First-principles data

Q: What does vdW-DF-cx give for Tl2BaCd2Se4 in C2/m?
A: The hole mass (harmonic mean over directions) is 0.826 m_e.

Q: What does MS-PBEl give for α-V2O5?
A: The hole mass (harmonic mean over directions) is 2.599 m_e.

Q: What does HSE06 hybrid DFT give for CsHBr2 in I4/mcm (+2.25% shear strain between [110] and [001]) (remark: doubtful)?
A: The hole mass (harmonic mean over directions) is 1.428 m_e.

Task: estimate the rVV10 result for CH7N7O4 in Pc (at 2 GPa) (remark: doubtful).
Answer: hole mass (harmonic mean over directions) 4.600 m_e

Q: What does rVV10 give for CF4 phase II (at 1 GPa) (remark: doubtful: two programs disagree under rVV10)?
A: The hole mass (harmonic mean over directions) is 6.709 m_e.

Q: What does AK13 give for Sr2Mg2SiGe in Pmc21?
A: The hole mass (harmonic mean over directions) is 0.455 m_e and the median energy of the optical transitions is 2.964 eV.

Task: estimate the DFT (PBEsol) result for GaAlBP3 in Imm2.
Answer: hole mass (harmonic mean over directions) 0.279 m_e

Q: What does r2SCAN+rVV10 give for C5FeO5 in C2/c (at 1 GPa) (remark: doubtful)?
A: The hole mass (harmonic mean over directions) is 5.490 m_e.

Task: estimate the r2SCAN meta-GGA result for MgZnO2 in P3m1 (-1.5% uniaxial strain along [11-20]) (remark: doubtful).
Answer: hole mass (harmonic mean over directions) 0.894 m_e

Task: estimate the optB88-vdW result for C22H24S2 in P-1 (at 3 GPa) (remark: doubtful).
Answer: hole mass (harmonic mean over directions) 1.994 m_e

Q: What does DFT-LDA give for C6H8Br2N2Ni in P2/c (on the lattice of C6H8Cl2N2Ni) (remark: doubtful)?
A: The hole mass (harmonic mean over directions) is 2.412 m_e.

Task: estimate the r2SCAN meta-GGA result for In4Hf2SiO12 in P1 (remark: doubtful).
Answer: hole mass (harmonic mean over directions) 2.038 m_e

Q: What does DFT (PBEsol) give for InGa4P2As3 in Imm2?
A: The hole mass (harmonic mean over directions) is 0.312 m_e.

Q: What does DFT (PBEsol) give for 6H-ZnS in P63mc (+3% uniaxial strain along [11-20])?
A: The hole mass (harmonic mean over directions) is 0.388 m_e, the energy relative to the unstrained cell is 4.699 meV/atom and the uniaxial stress, positive in tension is 2.703 GPa.
Measurements on unstrained ZnS (phase not stated) find a hole mass of 0.57 m_e (weighted average).

Task: estimate the rVV10 result for C14H4S12 in P-1 (-1.2% biaxial strain in the (010) plane) (remark: doubtful).
Answer: hole mass (harmonic mean over directions) 1.615 m_e

Q: What does HSE06+D3 give for C6H4N2O in P21/c (at 2 GPa) (remark: doubtful)?
A: The hole mass (harmonic mean over directions) is 3.324 m_e.

Task: estimate the SCAN result for ScTaN2O in Fmmm.
Answer: hole mass (harmonic mean over directions) 0.387 m_e

Task: estimate the GLLB-SC result for B3 BeSe (-1% biaxial strain in the (111) plane).
Answer: hole mass (harmonic mean over directions) 0.389 m_e

Task: estimate the rSCAN result for Mg2MnCdSeTe3 in Pm (remark: not the ground state).
Answer: hole mass (harmonic mean over directions) 0.454 m_e and largest spin moment on one atom 4.418 μB

Q: What does LAK give for Hf3S5Te in P31m?
A: The hole mass (harmonic mean over directions) is 0.488 m_e.

Task: estimate the DFT (PBEsol) result for NaAgI6 in P-1 (remark: doubtful).
Answer: hole mass (harmonic mean over directions) 0.254 m_e

Task: estimate the DFT (PBEsol) result for InAl4AsSb4 in Imm2 (on the lattice of GaAl4AsSb4).
Answer: hole mass (harmonic mean over directions) 0.175 m_e

Task: estimate the r2SCAN meta-GGA result for Ba2SrP2O8 in R-3m.
Answer: hole mass (harmonic mean over directions) 2.283 m_e

Task: estimate the SOGGA11 result for delafossite CuGaO2 in R-3m (+2.25% shear strain between [1-100] and [0001]) (remark: doubtful).
Answer: hole mass (harmonic mean over directions) 1.016 m_e